Calculations on rhombohedral NaBiSn₂O₆ [R3] (4 GPa) with DFT (PBE) yield a calculated direct band gap of 3.117 eV.
Calculations on rhombohedral ScGaN₂ [R-3m] (ε_biax = +1% in the (10-10) plane, all other strains zero) with GW (G0W0@PBE) yield a calculated direct band gap of 3.519 eV.
With SevenNet-l3i5 (machine-learned potential), we obtain for orthorhombic Pb₂Hf₂N₃F₃ [Pmmm] an enthalpy of formation of -1.59 eV/atom.
With PET-OMAD-S (machine-learned potential), we obtain for tetragonal SrMg₄Si₃ [P4/mmm] a shear modulus (VRH average) of 38.51 GPa, a VRH-averaged elastic modulus E of 92.81 GPa, an elastic modulus C11 of 104.4 GPa, an elastic modulus C12 of 18.90 GPa, an elastic modulus C13 of 30.37 GPa and an elastic modulus C33 of 104.2 GPa.
With DFT (PBE), we obtain for MgZn3O4 [Cm] an enthalpy of formation of -1.75 eV/atom.
Calculations on lead-tin yellow type I (Pb₂SnO₄) [P4₂/mbc] (4 GPa) with DFT (PBE) yield a relative volume change of -6.844 %.
With DFT (PBEsol), we obtain for tetragonal TiVO₄ [I-4m2] (+1% equibiaxial strain in (110)) a calculated band-gap energy of 0.00 eV.
Calculations on hexagonal AlCu [P6₃/mmc] with DFT (PBEsol) (remark: without LO-TO splitting) yield a highest optical phonon frequency at Γ of 310 cm⁻¹.